DFT results

r2SCAN meta-GGA run on KZrS₂ (#166) finished: daylight through a 10 nm film = 89 %, width of hyperbolic range = 1.18 eV, mean interband ε2 from 800 to 2500 nm = 0.29
r2SCAN meta-GGA run on Rh₄GaSb (#63) finished: reflectance (450 nm) = 59 %, reflectance (550 nm) = 64 %, reflectance (633 nm) = 63 %, reflectance (650 nm) = 63 %
r2SCAN meta-GGA run on Mn₂Fe (#139) finished: permittivity at 633 nm (ε1) = 0.34, permittivity at 633 nm (ε2) = 29
r2SCAN meta-GGA run on VRh₂Ir (#38) finished: plasma frequency = 4.86 eV, rms Fermi velocity = 5.04 ×10⁵ m/s, resistivity times mean free path = 10.9 ×10⁻¹⁶ Ω m², lowest plasma frequency = 4.72 eV, highest plasma frequency = 5.12 eV, resistivity times mean free path along best axis = 9.42 ×10⁻¹⁶ Ω m²
r2SCAN+U run on TlNiP3O9 (R3) finished: mean Bader charge (Tl) = 0.88 e, mean Bader charge (Ni) = 1.47 e, mean Bader charge (P) = 3.86 e, mean Bader charge (O) = -1.55 e
HSE06 hybrid DFT run on Li₄IrTcO₆ (#5) finished: computed least direct gap = 1.93 eV
r2SCAN meta-GGA run on Hf₆NiAs₂ (#189) finished: permittivity at 633 nm (ε1) = -1.6, permittivity at 633 nm (ε2) = 24
r2SCAN meta-GGA run on Zr₂MoB₂ (#127) finished: interband ε2 (0.5 eV) = 62, interband ε2 (0.75 eV) = 43, interband ε2 (1 eV) = 36, interband ε2 (1.25 eV) = 29, interband ε2 (1.5 eV) = 20, interband ε2 (2 eV) = 13